First-principles data

PET-MAD-S 1.6 (machine-learned potential) predicts that Al₂GaScN₄ (Cm) (under uniaxial strain of -3% in the [010] direction) has an energy relative to the unstrained cell of 9.144 meV/atom and a uniaxial stress, positive in tension of -8.561 GPa.

PBE+D3(BJ) predicts that ZnCdO₂ (R3m) (+2% biaxial strain parallel to (0001), zero out-of-plane strain) has an energy relative to the unstrained cell of 7.804 meV/atom and a mean in-plane stress, positive in tension of 4.264 GPa.

MACE-MPA-0 (machine-learned potential) predicts that Ti3VO8 (Cmmm) (+2.4% biaxial strain in the (100) plane, other dimensions held) has an energy relative to the unstrained cell of 19.93 meV/atom and a mean in-plane stress, positive in tension of 11.84 GPa.

PW91 predicts that ZnO (+1.5% biaxial strain parallel to (0001), zero out-of-plane strain) has an energy relative to the unstrained cell of 5.135 meV/atom and a mean in-plane stress, positive in tension of 4.469 GPa.

PET-OMat-S (machine-learned potential) predicts that Al₂AsSb (R3m) (-1.5% (0001) biaxial strain) has an energy relative to the unstrained cell of 4.848 meV/atom and a mean in-plane stress, positive in tension of -1.934 GPa.

rigid-ion Morse (force field) gives LiNbO3-type SnMnO₃ (-1% (0001) biaxial strain) an energy relative to the unstrained cell of 2.167 meV/atom and a mean in-plane stress, positive in tension of -2.952 GPa.

RPBE gives HfZrO₄ (P4̄m2) (+2% (001) biaxial strain) an energy relative to the unstrained cell of 14.07 meV/atom and a mean in-plane stress, positive in tension of 9.675 GPa.

MACE-MPA-0 (machine-learned potential) predicts that B1 InN (+1.6% axial strain along [001] at fixed cross-section) has an energy relative to the unstrained cell of 2.622 meV/atom and a uniaxial stress, positive in tension of 3.907 GPa.

PET-MAD-S 1.6 (machine-learned potential) gives SrC₂N₂Se₂ (C2/c) (-3.6% axial strain along [001] at fixed cross-section) an energy relative to the unstrained cell of 3.985 meV/atom and a uniaxial stress, positive in tension of -1.812 GPa.

PET-OMat-S (machine-learned potential) gives Ni₂HfSi₂ (I4/mmm) (+1.6% biaxial strain parallel to (001), zero out-of-plane strain) an energy relative to the unstrained cell of 7.123 meV/atom and a mean in-plane stress, positive in tension of 5.034 GPa.

DFT-PBEsol predicts that hexagonal Na₃Sb (-1.2% (112̄0) biaxial strain) has an energy relative to the unstrained cell of 1.985 meV/atom and a mean in-plane stress, positive in tension of -0.607 GPa.

SevenNet-0 (machine-learned potential) predicts that PdNiGe2 (Pmn21) (+3.6% biaxial strain in the (001) plane, other dimensions held) has an energy relative to the unstrained cell of 20.14 meV/atom and a mean in-plane stress, positive in tension of 4.898 GPa.

SevenNet-l3i5 (machine-learned potential) gives AlGa₂Sc₃N₆ (Cm) (+1.6% (100) biaxial strain) an energy relative to the unstrained cell of 6.126 meV/atom and a mean in-plane stress, positive in tension of 4.806 GPa.

MACE-MPA-0 (machine-learned potential) predicts that KCu2NbSe4 (Ama2) (-2.4% biaxial strain in the (001) plane) has an energy relative to the unstrained cell of 3.228 meV/atom and a mean in-plane stress, positive in tension of -0.859 GPa.

BLYP gives an atomically thin sheet of WAsBr (strained +1% along both in-plane axes) an energy relative to the unstrained cell of 1.801 meV/atom and a mean in-plane stress, positive in tension of 0.894 N/m.

PET-OMAD-S+D3(BJ) (machine-learned potential) predicts that ReMo₂TaS₈ (Pmm2) (-1% (010) biaxial strain) has an energy relative to the unstrained cell of 3.192 meV/atom and a mean in-plane stress, positive in tension of -3.095 GPa.